Crystal  Space group  Case  Theory  Remark  Result
ordered Ta0.5Nb0.5Ru  P4/mmm  biaxially strained by +3% in the (100) plane  PBEsol  doubtful  ⟨v_F⟩ 3.707 10⁵ m/s; elastic strain energy 36.54 meV per atom
layered LiNiO2  R-3m  -  revPBE  -  ⟨v_F⟩ 1.575 10⁵ m/s; spin polarisation of the electronic states near the Fermi level 100 %; largest local spin magnetic moment μ_spin 0.800 Bohr magnetons
Li2InSn  Fm-3m  at 8 GPa  LDA  doubtful  ⟨v_F⟩ 11.93 10⁵ m/s
3C-Ag  -  -  LDA  doubtful  ⟨v_F⟩ 14.36 10⁵ m/s